According to LDA, the (100) surface of tetragonal ZrOS (P4/nmm) (14.4 Å film) (remark: doubtful: it includes the strain energy of another functional's geometry) has a surface energy of 1.3 J/m².

According to GGA-PBE, the (11-20) SrPbF4 surface (R-3m, no. 166) (8.4 Å film) has a surface energy of 0.3 J/m².

At the LDA level, the (11-20) Li4AuCuSb2 surface (R3m, no. 160) (9.0 Å film) (remark: doubtful: it includes the strain energy of another functional's geometry) shows a surface energy of 0.7 J/m².

According to PET-OMat-S (machine-learned potential), the (110) B2 TaW surface (6.9 Å film) has a surface energy of 2.8 J/m².

At the PET-OMat-S (machine-learned potential) level, the (11-20) hcp Hf surface (P63/mmc, no. 194) (9.6 Å film) shows a surface energy of 1.8 J/m².

At the GGA-PBEsol level, the (001) FeB-type TiSi surface (Pnma, no. 62) (7.4 Å film) shows a surface energy of 2.7 J/m².

According to GGA-PBE, the (10-10) anti-NiAs-type NbN surface (5.2 Å film) has a surface energy of 2.1 J/m².

According to PBE+D3(BJ), the (11-20) ordered GaP0.5As0.5 surface (P3m1, no. 156) (5.9 Å film) (remark: doubtful: it includes the strain energy of another functional's geometry) has a surface energy of 0.9 J/m².

At the GGA-PBEsol level, the (11-20) surface of Ti4CoAlN2 (P-6m2) (4.4 Å film) shows a surface energy of 2.4 J/m².

At the CHGNet 0.3.0 (machine-learned potential) level, the (11-20) ilmenite NaSbO3 surface (8.0 Å film) shows a surface energy of 0.8 J/m².

According to r²SCAN+rVV10, the (001) WMoC surface (P21/c, no. 14) (12.2 Å film) (remark: doubtful: it includes the strain energy of another functional's geometry) has a surface energy of 3.5 J/m².

At the GGA-PBE level, the (110) KHg2 surface (Imma, no. 74) (4.5 Å film) shows a surface energy of 0.2 J/m².

At the GGA-PBEsol level, the (11-20) ordered Cd0.5Hg0.5Se surface (P3m1, no. 156) (6.5 Å film) shows a surface energy of 0.2 J/m².

According to GGA-PBEsol, the (10-10) Pt2Al3 surface (P-3m1, no. 164) (7.3 Å film) (remark: doubtful: it includes the strain energy of another functional's geometry) has a surface energy of 2.1 J/m².

At the GGA-PBE level, the (10-10) hcp Ru surface (7.1 Å film) shows a surface energy of 3.0 J/m².

According to MACE-MPA-0 (machine-learned potential), the (11-20) ordered HgSe0.5Te0.5 surface (P3m1, no. 156) (4.6 Å film) has a surface energy of 0.1 J/m².

According to SevenNet-l3i5 (machine-learned potential), the (010) ordered W0.5Mo0.5Si2 surface (Cmmm, no. 65) (11.7 Å film) has a surface energy of 1.7 J/m².

According to GGA-PBE, the (0001) KMo3Te3 surface (P63/m, no. 176) (4.6 Å film) (remark: doubtful: it includes the strain energy of another functional's geometry) has a surface energy of 0.8 J/m².

At the GGA-PBE level, the (100) TaMoN surface (P4/nmm, no. 129) (4.6 Å film) shows a surface energy of 3.1 J/m².

At the SevenNet-l3i5 (machine-learned potential) level, the (11-20) CrP surface (P63/mmc, no. 194) (4.5 Å film) shows a surface energy of 1.8 J/m².

According to LDA, the (11-20) surface of Na3LiS4 (P-6m2) (8.6 Å film) (remark: doubtful: it includes the strain energy of another functional's geometry) has a surface energy of 0.5 J/m².

According to GGA-PBEsol, the (0001) hcp Cd surface (7.9 Å film) has a surface energy of 0.4 J/m². When Cd (phase not stated) is measured, the mean surface energy is 0.67 J/m² (573 K).

At the r²SCAN level, the (11-20) ordered MnSe0.5Te0.5 surface (R3m, no. 160) (8.5 Å film) (remark: not the ground state; doubtful: it includes the strain energy of another functional's geometry) shows a surface energy of 0.4 J/m².

At the r²SCAN level, the (111) surface of HfIr3 (Pm-3m) (6.8 Å film) (remark: doubtful: it includes the strain energy of another functional's geometry) shows a surface energy of 2.7 J/m².

At the GGA-PBEsol level, the (110) Li2PdIn surface (F-43m, no. 216) (8.9 Å film) shows a surface energy of 1.0 J/m².

According to MACE-MPA-0 (machine-learned potential), the (11-20) anti-CdI2-type Ti2O surface (P-3m1, no. 164) (6.0 Å film) has a surface energy of 1.8 J/m².

According to PET-OMat-S+D3(BJ) (machine-learned potential), the (110) B2 RbCl surface (13.7 Å film) has a surface energy of 0.3 J/m².

At the PET-OMat-S (machine-learned potential) level, the (100) MoCoSi surface (Pnma, no. 62) (12.1 Å film) shows a surface energy of 3.1 J/m².

At the GGA-PBE level, the (001) surface of Zr3CN2 (I4/mmm) (7.0 Å film) shows a surface energy of 1.2 J/m².

According to LDA, the (100) ordered Zr0.5Ti0.5O2 surface (C2/m, no. 12) (12.1 Å film) (remark: doubtful: it includes the strain energy of another functional's geometry) has a surface energy of 1.0 J/m².

At the MEAM (force field) level, the (0001) surface of hcp Pd (P63/mmc) (9.1 Å film) shows a surface energy of 1.4 J/m². In the lab, Pd (fcc, Fm-3m) shows a mean surface energy of 2.1 J/m².

According to GGA-PBEsol, the (110) rutile-type SiO2 surface (14.8 Å film) has a surface energy of 1.4 J/m². Experimentally, SiO2 (phase not stated) has a mean surface energy of 0.287 J/m² (surface free energy in vacuo).